{"formula": "CsPbBr2Cl", "sg": "Cmc21", "xc": "DFT (r2SCAN)", "conduction-band effective mass [m0]": 0.61}
{"formula": "tetragonal Ba2AlNbO6 (barium aluminum niobate)", "sg": "P4/mmm", "xc": "SCAN+rVV10", "remark": "doubtful", "conduction-band effective mass [m0]": 0.44}
{"formula": "GeSnS4", "sg": "I-4", "xc": "DFT (r2SCAN)", "conduction-band effective mass [m0]": 0.42}
{"formula": "trigonal Y3Sc2InN6", "sg": "P3m1", "xc": "AM05", "conduction-band effective mass [m0]": 0.29}